Calculated properties

At the PET-MAD (a learned potential) level, a (11-23) grain boundary in Ru, second form, with F in hole 1 shows a segregation energy per defect of -2.20 eV, a γGB of 0.531 J/m^2 and an excess free volume of 0.505 angstrom.
According to r2SCAN (on a learned potential's structure, coarse mesh), structure 2 of the Mo Σ11(332) boundary with S occupying interstice 1 has a segregation energy per defect of -3.51 eV and a γGB of 1.38 J/m^2.
According to r2SCAN (relaxing), a Σ27(115) grain boundary in Cu with S for its tight atom has a segregation energy per defect of -0.51 eV, a γGB of 0.311 J/m^2 and an excess free volume of 1.34 angstrom.
According to PET-MAD (a learned potential, grain ang: 16, relaxed ang: 12), a Σ19(116) grain boundary in Cu, second form, with C in hole 3 and C for its roomy atom and its tight atom taken out has a segregation energy per defect of -1.09 eV, a γGB of -0.0407 J/m^2 and an excess free volume of 0.628 angstrom.
According to PET-MAD (a learned potential), a Σ11(113) grain boundary in Cu with its roomy atom taken out and its tight atom taken out, in a 2-fold cell has a segregation energy per defect of -1.16 eV and an excess free volume of 0.142 angstrom.
According to PET-MAD (a learned potential), the Mo Σ17(410) GB (configuration 2) with O substituting for Mo at the compressed site has a segregation energy per defect of -3.61 eV, a γGB of 0.662 J/m^2 and an excess free volume of 0.313 angstrom.
At the r2SCAN level, Mo Σ11(113) GB + V_Mo (tight site) shows a segregation energy per defect of -3.05 eV, a γGB of 2.03 J/m^2, an excess free volume of 0.304 angstrom and a grain boundary specific resistivity of 0.8357 fΩ m².
At the r2SCAN (relaxing) level, the Cl-doped Ir Σ13(320) boundary (dopant on the loose substitutional site) shows a segregation energy per defect of -3.28 eV and an excess free volume of 1.21 angstrom.
At the r2SCAN (relaxing) level, a Σ5(210) grain boundary in Cu with C in hole 1 and S for its roomy atom shows a segregation energy per defect of -0.553 eV, a γGB of -0.236 J/m^2, an excess free volume of 1.91 angstrom and a grain boundary specific resistivity of 0.8373 fΩ m².
At the r2SCAN level, a (11-22) grain boundary in Ru with S in hole 2 shows a segregation energy per defect of 0.0604 eV, a γGB of 0.825 J/m^2, an excess free volume of 0.867 angstrom and a grain boundary specific resistivity of 0.7565 fΩ m².
At the PET-OMATPES (a learned potential) level, a Σ5(310) grain boundary in Co with B at interstitial site 1 and substitutional S at the tight site shows a segregation energy per defect of -1.67 eV, a γGB of -1.29 J/m^2 and an excess free volume of 0.785 angstrom.
According to PET-MAD (a learned potential, grain ang: 18, relaxed ang: 13), a Σ3(112) CSL boundary in Cu hosting oxygen in interstitial void no. 1 has a segregation energy per defect of -0.809 eV, a γGB of -0.182 J/m^2 and an excess free volume of 0.563 angstrom.
According to PET-MAD (a learned potential), Ru (10-14) GB with C_i (site 1) + O_i (site 2) + C_i (site 3) has a segregation energy per defect of -1.06 eV, a γGB of -0.284 J/m^2 and an excess free volume of 0.755 angstrom.
According to PET-MAD (a learned potential), a Σ17(410) boundary in Cu with S inserted in cavity 1 and O substituted for the small-volume Cu atom has a segregation energy per defect of -1.02 eV and an excess free volume of 1.41 angstrom.
At the r2SCAN level, a Σ = 11 (113) CSL boundary in rhodium with one H atom in each of voids 1 and 2 shows a segregation energy per defect of -0.141 eV, a γGB of 0.124 J/m^2, an excess free volume of 0.392 angstrom and a grain boundary specific resistivity of 0.3096 fΩ m².
According to PET-MAD (a learned potential), a (10-15) grain boundary in Ru with C in hole 3 and S for its roomy atom and S for its tight atom has a segregation energy per defect of -1.04 eV, a γGB of 0.171 J/m^2 and an excess free volume of 1.10 angstrom.
At the r2SCAN level, a (21-30) grain boundary in Ru with O in hole 1 and O in hole 2 shows a segregation energy per defect of -2.09 eV, a γGB of -0.316 J/m^2, an excess free volume of 0.560 angstrom and a grain boundary specific resistivity of 0.7484 fΩ m².
At the PET-MAD (a learned potential) level, a Σ7 twist (111) grain boundary in Cu with Si for its tight atom shows a segregation energy per defect of -0.0670 eV, a γGB of 0.342 J/m^2 and an excess free volume of 0.410 angstrom.
At the PET-MAD (a learned potential) level, a Σ11(113) grain boundary in Ir with O for its roomy atom, in a 2-fold cell shows a segregation energy per defect of -0.0983 eV, a γGB of 0.387 J/m^2 and an excess free volume of 0.724 angstrom.
According to PET-MAD (a learned potential), a Σ11(113) molybdenum grain boundary containing an interstitial carbon impurity at site 2 has a segregation energy per defect of -1.81 eV, a γGB of 0.888 J/m^2 and an excess free volume of 0.315 angstrom.
According to PET-MAD (a learned potential), a (10-11) grain boundary of ruthenium whose interstitial holes 1 and 3 are both filled by B has a segregation energy per defect of -1.21 eV and an excess free volume of 0.968 angstrom.
According to PET-MAD (a learned potential), a Σ5(310) CSL boundary in W decorated with B at interstice no. 1 has a segregation energy per defect of -4.06 eV, a γGB of -1.94 J/m^2 and an excess free volume of 0.467 angstrom.
According to PET-MAD (a learned potential), a Σ19(116) grain boundary in Ir (structure 2) with vacancies at both the loose and the tight site has a segregation energy per defect of -1.03 eV, a γGB of 2.04 J/m^2 and an excess free volume of 0.611 angstrom.
At the PET-MAD (a learned potential) level, a (10-12) grain boundary in Ru with its roomy atom taken out shows a segregation energy per defect of 0.12 eV and an excess free volume of 0.868 angstrom.